Compound, Space group, Functional, Lowest zone-center optical phonon frequency (negative if imaginary) [1/cm]
GaVC2, No. 186, GGA-PBE, 81.09
Ga4AlSb5, No. 44, GGA-PBEsol, 44.29
Ta5VC6, No. 12, PET-MAD-S 1.6 (machine-learned potential), 38.17
AgCuAl3, P3m1, MACE-MPA-0 (machine-learned potential), 77.07